DFT results

PBEsol run on AsCl₃FRb (P1) finished: mean electronic dielectric constant ε_∞ = 2.750, polarization-averaged long-wavelength refractive index = 1.658
PET-OMat-S (machine-learned potential) run on Nb₆Ti₂Zr (Fmmm) finished: polycrystalline shear wave velocity = 1.287 km s⁻¹, Debye characteristic temperature from elastic data = 164.9 K
PBEsol run on Hf3N4 (Fd-3m) (remark: doubtful) finished: lattice thermal conductivity (κ_xx + κ_yy + κ_zz)/3 at 300 K = 12.39 W/(m·K), average lattice thermal conductivity of the isotopically pure crystal at 300 K = 12.45 W/(m·K)
PET-MAD-S 1.6 (machine-learned potential) run on Ga₂Pd (I4/mcm) finished: bulk modulus B = 103 GPa
PBEsol run on orthorhombic lanthanum tantalate finished: ΔH_f = -3.29 eV atom⁻¹
PBEsol run on VAg (Pmma) (remark: without LO-TO splitting) finished: maximum zone-center phonon frequency (no LO-TO splitting) = 230 cm^-1
PBEsol+DMFT run on ScRh2PtB (P4/mmm) finished: calculated E_gap = 0.00 eV
GW (G₀W₀@r²SCAN) run on ordered In₀.₆Ga₀.₂Al₀.₂P (R3m) finished: calculated E_gap = 1.69 eV
PBEsol run on Sn5SSe3Te (R3m) finished: volume = 26.6 Å^3/atom
PET-OMAD-S (machine-learned potential) run on Ga₂Se₂SrTe₂ (Cccm) finished: frequency of the lowest Γ-point optical mode (negative values denote imaginary frequencies) = 36.28 cm^-1
N12 run on InYZr (I4mm) finished: volume = 24.9 Å^3/atom
PET-OMat-S (machine-learned potential) run on AlIn₃N₃P (Cm) (remark: without LO-TO splitting) finished: maximum zone-center phonon frequency (no LO-TO splitting) = 616 cm^-1
HSE06 run on dititanium nitride (R-3m) finished: density of electronic states g(E) within roughly 0.2 eV on either side of the Fermi level = 0.557 states/eV per atom, average electron speed at the Fermi level = 4.584 10⁵ m/s
Stillinger-Weber (force field) run on ordered Hg₀.₄Zn₀.₆S₀.₄Te₀.₆ (Imm2), -1% uniaxial strain parallel to [100] finished: energy difference ΔE with respect to the unstrained lattice = 0.512 meV atom⁻¹, uniaxial normal stress (compression negative) = -0.620 GPa
PET-MAD-S 1.6 (machine-learned potential) run on C₄Nb₂TaV (Pmmm) (remark: without LO-TO splitting) finished: maximum zone-center phonon frequency (no LO-TO splitting) = 675 cm^-1
r2SCAN run on Mo2NiB2 (Immm) finished: ΔH_f = -0.50 eV atom⁻¹